Computed values

[r2SCAN + one-dimensional multiphonon theory with HSE06 coupling] sphalerite (ZnS), gold substituting for zinc, net magnetization 2 μB (q = +1), 1 μB (q = 0) (remark: such values missed their lab check badly, and real capture can be far faster): direct multiphonon capture cross-section at 300 K (hole capture at charge 0) = 3.2e-14 cm²